Computed values

We ran r2SCAN shifted to the HSE06 gap on monoclinic LaMoO4F (C2/m, No. 12) and found that its index of refraction for b-polarized light (589 nm) is 1.79, its refractive index n at 589 nm for polarisation normal to (100) is 1.85 and its refractive index at 589 nm for light polarized along c is 1.88.

When orthorhombic NaBi3O4At2 (Amm2, No. 38) is calculated with r2SCAN shifted to the HSE06 gap, the refractive index n along [100] at λ = 589 nm is 2.89, the index of refraction for b-polarized light (589 nm) is 2.90 and the refractive index at 589 nm for light polarized along c is 2.59.

When tetragonal La2ZrN2S2 (I4/mmm, No. 139) is calculated with r2SCAN shifted to the HSE06 gap, the real part of the refractive index at 589 nm with the electric field perpendicular to c is 2.88 and the refractive index at 589 nm for light polarized along c is 3.02.

We ran r2SCAN+U shifted to the HSE06 gap on monoclinic SrLaFeSnO6 (Pc, No. 7) and found that its refractive index n for 589 nm light polarised normal to (001) is 2.11, its index of refraction for b-polarized light (589 nm) is 2.13 and its refractive index n along [100] at λ = 589 nm is 2.13.

We ran r2SCAN+rVV10 shifted to the HSE06 gap on monoclinic TbBiBr6 (C2, No. 5) and found that its refractive index n for 589 nm light polarised normal to (001) is 2.12, its refractive index n along [100] at λ = 589 nm is 2.18 and its index of refraction for b-polarized light (589 nm) is 2.19.

We ran r2SCAN shifted to the HSE06 gap on tetragonal Na3PS4 and found that its real part of the refractive index at 589 nm with the electric field perpendicular to c is 2.10 and its refractive index at 589 nm for light polarized along c is 2.09.

When triclinic Bi2N2Se3 (P-1, No. 2) is calculated with r2SCAN+rVV10 shifted to the HSE06 gap, the refractive index at 589 nm for light polarized nearly perpendicular to the ab plane is 2.81, the RI (λ = 589 nm, close to the ac-plane normal) is 5.42 and the refractive index at 589 nm in a direction 4° from the a axis is 6.18.

We ran r2SCAN+rVV10 shifted to the HSE06 gap on rhombohedral TlAg2RhBr6 (R-3, No. 148) and found that its real part of the refractive index at 589 nm with the electric field perpendicular to c is 2.42 and its refractive index at 589 nm for light polarized along c is 2.45.

When monoclinic Na4P4O8N4H4·2H2O (C2/c, No. 15) is calculated with r2SCAN shifted to the HSE06 gap, the refractive index at 589 nm at 27° to the c axis is 1.56, the refractive index at 589 nm in a direction 17° from the a axis is 1.57 and the index of refraction for b-polarized light (589 nm) is 1.58.

We ran r2SCAN shifted to the HSE06 gap with spin–orbit coupling on orthorhombic RbK2Tl2Cl5 (Immm, No. 71) and found that its refractive index n along [100] at λ = 589 nm is 1.83, its index of refraction for b-polarized light (589 nm) is 1.87 and its refractive index at 589 nm for light polarized along c is 1.84.

We ran r2SCAN+rVV10 shifted to the HSE06 gap on orthorhombic C6H12Cl4Hg2N4 (Fddd, No. 70) and found that its refractive index n along [100] at λ = 589 nm is 1.95, its index of refraction for b-polarized light (589 nm) is 1.84 and its refractive index at 589 nm for light polarized along c is 1.83.

We ran r2SCAN+rVV10 shifted to the HSE06 gap on triclinic C16H13ClINO (P-1, No. 2) and found that its refractive index at 589 nm in a direction 40° from the a axis is 1.77, its refractive index at 589 nm at 19° to the c axis is 2.00 and its real part of the refractive index at 589 nm with the electric field 16° off the b axis is 2.03.

We ran r2SCAN+rVV10 shifted to the HSE06 gap on monoclinic BaSI (C2/m, No. 12) and found that its refractive index at 589 nm in a direction 31° from the a axis is 2.01, its refractive index at 589 nm at 33° to the c axis is 2.10 and its index of refraction for b-polarized light (589 nm) is 2.22.

When triclinic C2H6N8O5 (P-1, No. 2) is calculated with r2SCAN+rVV10 shifted to the HSE06 gap, the real part of the refractive index at 589 nm with the electric field 29° off the b axis is 1.66, the refractive index at 589 nm in a direction 19° from the a axis is 1.78 and the refractive index at 589 nm at 24° to the c axis is 1.90.

When rhombohedral K2TlSc3F12 (R-3m, No. 166) is calculated with r2SCAN shifted to the HSE06 gap, the real part of the refractive index at 589 nm with the electric field perpendicular to c is 1.48 and the refractive index at 589 nm for light polarized along c is 1.53.

We ran r2SCAN+rVV10 shifted to the HSE06 gap on triclinic PtS2Cl6 (P-1, No. 2) and found that its refractive index at 589 nm in a direction 37° from the a axis is 2.04, its real part of the refractive index at 589 nm with the electric field 28° off the b axis is 2.33 and its refractive index at 589 nm at 10° to the c axis is 2.35.

We ran r2SCAN+rVV10 shifted to the HSE06 gap on Rb4Hg3Cl10 (I4/mmm) and found that its real part of the refractive index at 589 nm with the electric field perpendicular to c is 1.97 and its refractive index at 589 nm for light polarized along c is 1.96.

We ran r2SCAN+rVV10 shifted to the HSE06 gap on monoclinic NaICl4 (C2/c, No. 15) and found that its refractive index at 589 nm at 17° to the c axis is 1.59, its refractive index at 589 nm in a direction 11° from the a axis is 2.31 and its index of refraction for b-polarized light (589 nm) is 2.32.

We ran r2SCAN+U shifted to the HSE06 gap on K3MoO4 (Pmn21) and found that its refractive index n along [100] at λ = 589 nm is 1.82, its index of refraction for b-polarized light (589 nm) is 1.80 and its refractive index at 589 nm for light polarized along c is 1.80.

When C16H14F2N2O2 (P-1) is calculated with r2SCAN+rVV10 shifted to the HSE06 gap, the real part of the refractive index at 589 nm with the electric field 30° off the b axis is 1.69, the refractive index at 589 nm in a direction 26° from the a axis is 1.72 and the refractive index at 589 nm at 30° to the c axis is 1.94.

When triclinic FeCr2V3(PO4)6 (P1, No. 1) is calculated with r2SCAN+U shifted to the HSE06 gap, the refractive index at 589 nm at 51° to the c axis is 1.88, the real part of the refractive index at 589 nm with the electric field 57° off the b axis is 1.89 and the real part of the refractive index at 589 nm with the electric field 35° off the b axis is 1.96.

When orthorhombic (ClO2)NbF6 (Pmmn, No. 59) is calculated with r2SCAN+rVV10 shifted to the HSE06 gap, the refractive index n along [100] at λ = 589 nm is 1.72, the index of refraction for b-polarized light (589 nm) is 1.79 and the refractive index at 589 nm for light polarized along c is 1.62.

When monoclinic C11H21N2O5P (P21, No. 4) is calculated with r2SCAN+rVV10 shifted to the HSE06 gap, the refractive index at 589 nm at 9° to the c axis is 1.58, the index of refraction for b-polarized light (589 nm) is 1.63 and the refractive index at 589 nm nearly parallel to a* is 1.67.

We ran r2SCAN shifted to the HSE06 gap on triclinic La2(HPO3)3·2H2O (P-1, No. 2) and found that its refractive index at 589 nm in a direction 34° from the a axis is 1.63, its RI (λ = 589 nm, close to the ac-plane normal) is 1.64 and its refractive index at 589 nm at 56° to the c axis is 1.66.